{"formula": "monoclinic (P21/c) HfO2 with Ce on 6.25% of the cation sites", "case": "clamped to the polar phase's (111) plane at -2% biaxial strain, in its own lowest orientation, one quasi-random Hf30Ce2O64 cell", "xc": "r²SCAN+rVV10", "remark": "not checked against measurements; the monoclinic phase is strongly distorted", "mean static k value at fixed strain": 22.8, "εr,⊥ (static, clamped), long axis ~55° and twofold axis ~55° to the film's normal, normal within its acute angle": 22.0, "tr(ε∞)/3": 4.71, "lowest principal static dielectric constant at constant strain": 15.9, "median principal value of the static relative permittivity tensor, constant strain": 21.5, "greatest principal value of the static relative permittivity tensor at zero strain change": 31.0}
{"formula": "zinc monosulfide", "sg": "No. 216", "case": "glide on (111) with slip vector 1/6[112̄], glide set, free-hole concentration of 2×10²⁰ cm⁻³", "xc": "PBEsol on r²SCAN geometries", "remark": "not checked against measurements", "unstable stacking energy, atoms relaxed only perpendicular to the fault plane [mJ/m²]": 778, "γ-surface energy at the full slip vector, atoms relaxed only perpendicular to the slip plane [mJ/m²]": 12.9}
{"formula": "gaseous CoCl(CO)", "case": "name: carbonylchlorocobalt", "xc": "ωB97M-V//ωB97X-D3(BJ)", "remark": "not checked against measurements; the double hybrid and the other functionals disagree; spin-contaminated", "vertical first electron affinity [eV]": 1.38}
{"formula": "a single Rh adatom at a B step (with a triangular microfacet), with Ta in every second site of its edge, of Rh(111)", "xc": "r²SCAN+rVV10", "remark": "this method missed its lab check on metal adatoms; the slab's magnetism may be an artefact; the added element's arrangement is assumed", "ΔE_ads at the bottom of the step, from the free atom (negative for exothermic adsorption) [eV]": -5.505}